DFT results

Within r2SCAN+rVV10 with HSE06 band edges, CuGaSe₂(110) with a SrHfO₃(001) overlayer is found to have an Ev(film) - Ev(substrate) of -3.01 eV and an Ec(film) - Ec(substrate) of 1.37 eV.
Within r2SCAN+rVV10 with HSE06 band edges, GaSe(0001) [P6₃/mmc] with an AgScSe₂(101̄0) overlayer is found to have an Ev(film) - Ev(substrate) of -0.354 eV and an Ec(film) - Ec(substrate) of -0.797 eV.
Within r2SCAN+rVV10 with HSE06 band edges, SnSe(100) [Pnma] with a CdTe(111)B overlayer is found to have an Ev(film) - Ev(substrate) of 0.0793 eV and an Ec(film) - Ec(substrate) of 0.388 eV.
Within r2SCAN+rVV10 with HSE06 band edges, cubic SrZrO₃(110) with a LaInO₃(001) overlayer is found to have an Ev(film) - Ev(substrate) of 0.395 eV and an Ec(film) - Ec(substrate) of -0.104 eV.
Within r2SCAN+rVV10 with HSE06 band edges, HfS₂(0001) with a SnS₂(0001) overlayer is found to have an Ev(film) - Ev(substrate) of -0.468 eV and an Ec(film) - Ec(substrate) of -0.0306 eV.
Fm-3m RbI(100) on R-3m RbTmO2(10-14), fit 2 was studied in r2SCAN+rVV10 with HSE06 band edges (remark: 4f levels left out), where its Ev(film) - Ev(substrate) equals -0.659 eV and its Ec(film) - Ec(substrate) equals -1.17 eV.
Within r2SCAN+rVV10 with HSE06 band edges, CuInS₂(110) with a ThO₂(110) overlayer is found to have an Ev(film) - Ev(substrate) of -2.78 eV and an Ec(film) - Ec(substrate) of 2.06 eV.
CuAlTe₂(110) with a BaF₂(110) overlayer was studied in r2SCAN+rVV10 with HSE06 band edges, where its Ev(film) - Ev(substrate) equals -5.17 eV and its Ec(film) - Ec(substrate) equals 1.56 eV.
Within r2SCAN+rVV10 with HSE06 band edges, hexagonal ZnS(0001)B with a ZnSe(111)A overlayer, lattice match 2 is found to have an Ev(film) - Ev(substrate) of 0.796 eV and an Ec(film) - Ec(substrate) of -0.304 eV.
SiC(111)B [F4̄3m] with a B₆P(0001) overlayer, lattice match 2 was studied in r2SCAN+rVV10 with HSE06 band edges, where its Ev(film) - Ev(substrate) equals 0.169 eV and its Ec(film) - Ec(substrate) equals 1.15 eV.
Within r2SCAN+rVV10 with HSE06 band edges, trigonal SiO₂(101̄0) with a MgF₂(110) overlayer, lattice match 2 is found to have an Ev(film) - Ev(substrate) of -1.99 eV and an Ec(film) - Ec(substrate) of -0.227 eV.
Within r2SCAN+rVV10 with HSE06 band edges, Fm-3m SrS(100) on P42/mmc PtS(101) is found to have an Ev(film) - Ev(substrate) of -1.49 eV and an Ec(film) - Ec(substrate) of 0.363 eV.
P-3m1 MgI2(0001) on Fm-3m ZrO2(111) was studied in r2SCAN+rVV10 with HSE06 band edges, where its Ev(film) - Ev(substrate) equals 1.18 eV and its Ec(film) - Ec(substrate) equals 0.321 eV.
Cu₂SnS₃(010) with a CuGaS₂(110) overlayer was studied in r2SCAN+rVV10 with HSE06 band edges, where its Ev(film) - Ev(substrate) equals -0.597 eV and its Ec(film) - Ec(substrate) equals 0.984 eV.
Within r2SCAN+rVV10 with HSE06 band edges, rhombohedral Al₂O₃(0001) with a PtS₂(0001) overlayer is found to have an Ev(film) - Ev(substrate) of 1.26 eV and an Ec(film) - Ec(substrate) of -5.74 eV.
SnO(001) with a tetragonal ZrO₂(100) overlayer was studied in r2SCAN+rVV10 with HSE06 band edges, where its Ev(film) - Ev(substrate) equals -2.92 eV and its Ec(film) - Ec(substrate) equals 2.53 eV.
hexagonal BN(0001) with a triclinic HfZrO₄(101) [baddeleyite (-101)] overlayer was studied in r2SCAN+rVV10 with HSE06 band edges, where its Ev(film) - Ev(substrate) equals -1.16 eV and its Ec(film) - Ec(substrate) equals -1.31 eV.
Na₂S(111) with a NaF(100) overlayer was studied in r2SCAN+rVV10 with HSE06 band edges, where its Ev(film) - Ev(substrate) equals -3.69 eV and its Ec(film) - Ec(substrate) equals 1.56 eV.
Sc₂S₃(001) with a KBr(110) overlayer was studied in r2SCAN+rVV10 with HSE06 band edges, where its Ev(film) - Ev(substrate) equals -2.02 eV and its Ec(film) - Ec(substrate) equals 1.57 eV.
c-BN(110) with an Ag₂BaSnSe₄(001) overlayer was studied in r2SCAN+rVV10 with HSE06 band edges, where its Ev(film) - Ev(substrate) equals 2.22 eV and its Ec(film) - Ec(substrate) equals -2.70 eV.
Within r2SCAN+rVV10 with HSE06 band edges, CdTe(100) with a NaF(100) overlayer is found to have an Ev(film) - Ev(substrate) of -4.54 eV and an Ec(film) - Ec(substrate) of 3.00 eV.
Pm-3m SrTiO3(100) on P-43m Cu3NbSe4(100) was studied in r2SCAN+rVV10 with HSE06 band edges, where its Ev(film) - Ev(substrate) equals -1.21 eV and its Ec(film) - Ec(substrate) equals -0.0279 eV.
Within r2SCAN+rVV10 with HSE06 band edges, Fm-3m Cs2PtCl6(110) on Fd-3m Lu2Ti2O7(110) is found to have an Ev(film) - Ev(substrate) of -0.700 eV and an Ec(film) - Ec(substrate) of -1.82 eV.
Within r2SCAN+rVV10 with HSE06 band edges, AlGaN₂(010) [wurtzite (10-10)] with a K₂SnCl₆(100) overlayer is found to have an Ev(film) - Ev(substrate) of -2.43 eV and an Ec(film) - Ec(substrate) of -3.12 eV.